Computed values

rock-salt ScS (Fm3̄m, No. 225) / SG4 / electronic density of states near the Fermi level (within about 0.4 eV) 0.518 states/eV per atom